DFT results

We ran optB88-vdW//rev-vdW-DF2 on the reaction BHOC(CF3)(CHC(CF3)(O))* → BOC(CF3)(CHC(CF3)(O))* + H* on Ir(111) (remark: the same calculation in rev-vdW-DF2 missed its lab check; the barrier may be too low, as DFT didn't follow the whole path) and found that its energy barrier for the surface reaction from the adsorbed initial state is 0.38 eV. We ran rev-vdW-DF2 on AlH3(N(CH3)3)* → AlH2(N(CH3)3)* + H* on Mo(110) (remark: this method missed its lab check; it probably has a faster way to split) and found that its energy barrier for the surface reaction from the adsorbed initial state is 0.08 eV and its transition-state energy relative to the gas-phase reactant is -3.46 eV. When the reaction COOH* → CO* + OH* on N/Ti-terminated TiN(100) is calculated with optB88-vdW//rev-vdW-DF2 (remark: the same calculation in rev-vdW-DF2 missed its lab check; the saddle is mainly another motion than the bond's breaking), the energy barrier for the surface reaction from the adsorbed initial state is 0.38 eV. When the reaction W(C2H5)F3* → WF3* + C2H5* on W(110) is calculated with RPBE//rev-vdW-DF2, the energy barrier for the surface reaction from the adsorbed initial state is 0.61 eV. When the surface reaction chain-C6(ads) → CCCCC(ads) + C(ads) on the Si-terminated (110) surface of Mo3Si (chain-C6: a chain of bare carbon atoms) is calculated with rev-vdW-DF2 (remark: this method missed its lab check), the energy barrier for the surface reaction from the adsorbed initial state is 1.03 eV. When the reaction SiH3OC(CF3)(CHC(CF3)(O))* → SiH2OC(CF3)(CHC(CF3)(O))* + H* on Cu(111) is calculated with optB88-vdW//rev-vdW-DF2 (remark: the same calculation in rev-vdW-DF2 missed its lab check; it probably has a faster way to split), the energy barrier for the surface reaction from the adsorbed initial state is 0.33 eV and the transition-state energy relative to the gas-phase reactant is -0.62 eV. When the reaction CH2NH* → CHNH* + H* on Si-terminated C54-TiSi2(111) is calculated with optB88-vdW//rev-vdW-DF2 (remark: the same calculation in rev-vdW-DF2 missed its lab check), the energy barrier for the surface reaction from the adsorbed initial state is 0.83 eV and the transition-state energy relative to the gas-phase reactant is -0.88 eV. When the splitting of cyclo[CH(SiH3)CHCHCHCH] into cyclo[CH(SiH2)CHCHCHCH] and atomic hydrogen on silicon-terminated IrSi(011) (all species adsorbed, axes b < a < c) is calculated with r2SCAN+rVV10//rev-vdW-DF2 (remark: the same calculation in rev-vdW-DF2 missed its lab check; it probably has a faster way to split; DFT didn't follow the whole path), the energy barrier for the surface reaction from the adsorbed initial state is 0.90 eV and the transition-state energy relative to the gas-phase reactant is -1.17 eV. When loss of one H atom from adsorbed NH2 to the surface, forming NH* and H*, on Si-terminated WSi2(112) in the tetragonal phase is calculated with RPBE//rev-vdW-DF2 (remark: the surface itself rearranges), the energy barrier for the surface reaction from the adsorbed initial state is 1.94 eV. When the reaction AlH3(N(CH3)3)* → AlH3* + N(CH3)3* on Al/Ni-terminated NiAl(110) precovered with 12.8 Al per nm² (0.94 nm² cell) is calculated with RPBE//rev-vdW-DF2 (remark: only an estimate, as no saddle converged), the energy barrier for the surface reaction from the adsorbed initial state is 0.25 eV and the transition-state energy relative to the gas-phase reactant is -0.16 eV. We ran rev-vdW-DF2 on the decomposition of surface-bound CHCCCH2CHC to surface-bound CHCCCHCHC and hydrogen adatom on Rh(211) (remark: this method missed its lab check) and found that its energy barrier for the surface reaction from the adsorbed initial state is 0.98 eV. We ran r2SCAN+rVV10//rev-vdW-DF2 on the decomposition of surface-bound CHC(CF3)O to surface-bound CC(CF3)O and hydrogen adatom on Ru(0001) (remark: the same calculation in rev-vdW-DF2 missed its lab check) and found that its energy barrier for the surface reaction from the adsorbed initial state is 0.46 eV. When the transfer of one CH3CH(CH3)O group from adsorbed Ti(CH3CH(CH3)O)4 to the Al-terminated Al3Ti(110) surface to leave adsorbed Ti(CH3CH(CH3)O)3 is calculated with optB88-vdW//rev-vdW-DF2 (remark: the same calculation in rev-vdW-DF2 missed its lab check), the energy barrier for the surface reaction from the adsorbed initial state is 0.78 eV and the transition-state energy relative to the gas-phase reactant is -2.69 eV. We ran rev-vdW-DF2 on the reaction Zr(N(CH3)2)(Cp)* → Zr(N(CH3)2)* + (Cp)* on Si-terminated ZrSi2(021) (axes c < a < b) (remark: this method missed its lab check; the barrier may be too low, as DFT didn't follow the whole path; a much lower path may exist) and found that its energy barrier for the surface reaction from the adsorbed initial state is 1.80 eV. We ran rev-vdW-DF2 on bond cleavage in SiF3N(CH3)2* yielding N(CH3)2* and SiF3* on a hexagonal MoSi2(10-11) surface terminated by Si atoms (remark: this method missed its lab check; the saddle is mainly another motion than the bond's breaking) and found that its energy barrier for the surface reaction from the adsorbed initial state is 0.52 eV and its transition-state energy relative to the gas-phase reactant is 0.00 eV. We ran optB88-vdW//rev-vdW-DF2 on the reaction CHCHCO* → CCHCO* + H* on Co(0001) (remark: the same calculation in rev-vdW-DF2 missed its lab check) and found that its energy barrier for the surface reaction from the adsorbed initial state is 0.58 eV. We ran r2SCAN+rVV10//rev-vdW-DF2 on SiH3SiH2(a) → SiH3(a) + SiH2(a), CoSi(100), Co/Si termination (remark: the same calculation in rev-vdW-DF2 missed its lab check; the saddle has no imaginary mode on a rigid slab; the slab's lower magnetic state isn't used) and found that its energy barrier for the surface reaction from the adsorbed initial state is 0.31 eV. When the reaction cyclo[CCHCHCHCH]* → cyclo[CCCHCHCH]* + H* on Al/Sc-terminated Al3Sc(111) precovered with 13.8 Al per nm² (in-plane cell area 1.16 nm²) is calculated with rev-vdW-DF2 (remark: this method missed its lab check on clean surfaces' barriers), the energy barrier for the surface reaction from the adsorbed initial state is 1.04 eV and the difference in gas-referenced transition-state energy between the covered and clean surfaces (covered − clean) is 0.39 eV. When the reaction Ta((CH3)3CN)(N(CH3)2)2(NH3)* → Ta((CH3)3CN)(N(CH3)2)2(NH2)* + H* on N-terminated ε-TaN(10-11) is calculated with optB88-vdW//rev-vdW-DF2 (remark: the same calculation in rev-vdW-DF2 missed its lab check), the energy barrier for the surface reaction from the adsorbed initial state is 0.83 eV. When MoO(NH)Cl* decomposition to MoONCl* + H* over Mo/N-terminated β-Mo2N(001) is calculated with r2SCAN+rVV10//rev-vdW-DF2 (remark: the same calculation in rev-vdW-DF2 missed its lab check), the energy barrier for the surface reaction from the adsorbed initial state is 0.99 eV. When the decomposition of surface-bound NH2NH to surface-bound NH2N and hydrogen adatom on Ni(111) is calculated with r2SCAN+rVV10//rev-vdW-DF2 (remark: the same calculation in rev-vdW-DF2 missed its lab check), the energy barrier for the surface reaction from the adsorbed initial state is 1.34 eV. When COH* dissociation into OH* and C* on the Co/Si-terminated CoSi2(110) surface is calculated with rev-vdW-DF2 (remark: this method missed its lab check; the surface itself rearranges), the energy barrier for the surface reaction from the adsorbed initial state is 1.10 eV. We ran RPBE//rev-vdW-DF2 on H loss from cyclic C(CH2CH3)CH2CH2CH2CH* to cyclic C(CH2CH3)CH2CH2CHCH* and adsorbed H on Al-terminated RuAl(100) (remark: the reactant is unbound in this method, so this means little) and found that its energy barrier for the surface reaction from the adsorbed initial state is 0.94 eV. When the reaction Ti(N(CH3)2)3(Cp)* → Ti(cyclo[CCHCHCHCH])(N(CH3)2)3* + H* on Si-terminated TiSi(210) (axes b < c < a) is calculated with rev-vdW-DF2 (remark: this method missed its lab check; the barrier may be too low, as DFT didn't follow the whole path), the energy barrier for the surface reaction from the adsorbed initial state is 0.47 eV and the transition-state energy relative to the gas-phase reactant is -0.71 eV.